A Ni dopant on a C site in vanadium aluminum carbide (V₂AlC) [P6₃/mmc, No. 194] was studied in RPBE on r²SCAN geometries (remark: not checked against measurements), where its solution energy (against bulk Ni and diamond) equals 4.49 eV.

the reaction Ti(CH3CH(CH3)O)(CH3C(CH3)O)* → Ti(CH3CH(CH3)O)* + CH3C(CH3)O* on Si/Ti-terminated Ti5Si3(0001) was studied in optB88-vdW//rev-vdW-DF2 (remark: the same calculation in rev-vdW-DF2 missed its lab check; the program warned about an electronic state; the saddle has no imaginary mode on a rigid slab), where its activation barrier from the adsorbed reactant equals 0.52 eV.

Os on Ti's site in tetragonal SrTiO3 [I4/mcm] (net spin 1 μB at charge +3 and 2 μB at charge +2) was studied in DD-r²SCAN (remark: depends on the cell's size; may include a distortion of the host itself), where its mass-weighted displacement ΔQ between the charge states (+3/+2) equals 1.47 amu^½ Å and its largest displacement of an atom between the charge states (+3/+2) equals 0.07 Å.

gaseous SiMeI2 (name: diiodo(methyl)silicon) was studied in G0W0@ωB97X-D3(BJ)//ωB97X-D3(BJ) (remark: not checked against measurements), where its binding energy of occupied level 1 (counted from the highest, with levels of like energy grouped) equals 8.2 eV, its binding energy of occupied level 2 (counted from the highest, with levels of like energy grouped) equals 9.6 eV, its binding energy of occupied level 3 (counted from the highest, with levels of like energy grouped) equals 9.9 eV, its binding energy of occupied level 4 (counted from the highest, with levels of like energy grouped) equals 10.1 eV, its binding energy of occupied level 5 (counted from the highest, with levels of like energy grouped) equals 10.1 eV and its binding energy of occupied level 6 (counted from the highest, with levels of like energy grouped) equals 10.5 eV.